alpha-quartz silica, H_i-V_O complex, total magnetization (μB): 1 for q = 0, 0 for q = -1, metastable minimum for q = 0; r2SCAN + one-dimensional multiphonon theory with HSE06 coupling (remark: one charge is never the lowest (negative U); one vibration describes it poorly; near or past the s-wave limit, so it only shows fast capture; such values missed their lab check badly, and real capture can be far faster); electron-capture cross section of the 0 charge state at 300 K, direct multiphonon process 4.4e-13 cm²
diamond cubic silicon, Te_Si-Pt_Si complex, net spin moment: 1 μB for charge +1, 0 μB for charge 0; r2SCAN + one-dimensional multiphonon theory with HSE06 coupling (remark: the spin is unsure; from an extrapolated curve; other routes probably dominate; such values missed their lab check badly, and real capture can be far faster); electron-capture cross section of the +1 charge state at 300 K, direct multiphonon process 2.5e-15 cm²; direct non-radiative multiphonon capture cross-section for holes at 300 K, defect initially in charge state 0 4e-16 cm²
4H-silicon carbide, Ti_Si-Mg_Si complex, both on k sites of Si, spin moment 1 μB in charge state -1 and 0 μB in charge state -2; r2SCAN + one-dimensional multiphonon theory with HSE06 coupling (remark: from an extrapolated curve; other routes probably dominate; such values missed their lab check badly, and real capture can be far faster); direct non-radiative multiphonon capture cross-section for holes at 300 K, defect initially in charge state -2 1.9e-15 cm²
HZO [No. 7], V_O-La_Zr complex, 1Hf+2Zr-coordinated O site (mean 2.11 Å), net spin polarization 1 μB in the -2 charge state and 0 μB in the -3 charge state; HISS + one-dimensional multiphonon theory with HSE06 coupling (remark: one charge is never the lowest (negative U); such values missed their lab check badly, and real capture can be far faster); electron-capture cross section of the -2 charge state at 300 K, direct multiphonon process 5.4e-19 cm²